{"compound": "Ge2MoS7", "space_group": "C2", "method": "r2SCAN+rVV10", "D_calc [g/cc]": 3.40, "decomposition energy ΔEd (compound minus competing phases) [meV/atom]": 80, "atomisation energy per atom [eV atom⁻¹]": 4.02}
{"compound": "Ge1 In2 Pd1 Te5", "space_group": "P21/m, #11", "method": "r2SCAN+rVV10", "D_calc [g/cc]": 6.41, "decomposition energy ΔEd (compound minus competing phases) [meV/atom]": 31, "atomisation energy per atom [eV atom⁻¹]": 3.25, "density of states at the Fermi energy [per eV per atom]": 0.21}
{"compound": "Ca2 In2 N4 Sr1", "space_group": "I41/acd, #142", "system": "nonmagnetic calculation", "method": "r2SCAN", "D_calc [g/cc]": 5.09, "atomisation energy per atom [eV atom⁻¹]": 3.95}
{"compound": "Cr1 I1 Te1", "space_group": "P3m1, #156", "method": "r2SCAN+rVV10", "D_calc [g/cc]": 5.75, "decomposition energy ΔEd (compound minus competing phases) [meV/atom]": -2, "atomisation energy per atom [eV atom⁻¹]": 3.11}
{"compound": "WMoO5", "space_group": "P21/c", "method": "r2SCAN+rVV10", "D_calc [g/cc]": 7.45, "decomposition energy ΔEd (compound minus competing phases) [meV/atom]": 32, "atomisation energy per atom [eV atom⁻¹]": 6.32, "density of states at the Fermi energy [per eV per atom]": 0.18}
{"compound": "Ga2 N3 Sc1", "space_group": "C2/m, #12", "system": "nonmagnetic calculation", "method": "r2SCAN", "D_calc [g/cc]": 6.22, "atomisation energy per atom [eV atom⁻¹]": 4.83}
{"compound": "K4LiTi5F20", "space_group": "Cmmm", "method": "r2SCAN+U", "D_calc [g/cc]": 3.37, "decomposition energy ΔEd (compound minus competing phases) [meV/atom]": 48}
{"compound": "Fe1 S4 Y2", "space_group": "Pbam, #55", "method": "r2SCAN+rVV10", "D_calc [g/cc]": 4.16, "decomposition energy ΔEd (compound minus competing phases) [meV/atom]": 99, "atomisation energy per atom [eV atom⁻¹]": 5.49}
{"compound": "Hf1 P2 Se7", "space_group": "C2/c, #15", "method": "r2SCAN+rVV10", "D_calc [g/cc]": 4.68, "decomposition energy ΔEd (compound minus competing phases) [meV/atom]": 26, "atomisation energy per atom [eV atom⁻¹]": 3.76}
{"compound": "In1 Nb1 S4", "space_group": "P1, #1", "system": "nonmagnetic calculation", "method": "r2SCAN+rVV10", "D_calc [g/cc]": 4.21, "atomisation energy per atom [eV atom⁻¹]": 4.53, "density of states at the Fermi energy [per eV per atom]": 0.315}
{"compound": "Cr1 Fe3 Ru4", "space_group": "P4/mmm, #123", "method": "r2SCAN", "D_calc [g/cc]": 9.89, "decomposition energy ΔEd (compound minus competing phases) [meV/atom]": 83, "atomisation energy per atom [eV atom⁻¹]": 5.25, "density of states at the Fermi energy [per eV per atom]": 0.82}
{"compound": "ZrC2N4", "space_group": "Aea2", "method": "r2SCAN+rVV10", "D_calc [g/cc]": 4.32, "decomposition energy ΔEd (compound minus competing phases) [meV/atom]": 47, "atomisation energy per atom [eV atom⁻¹]": 6.43}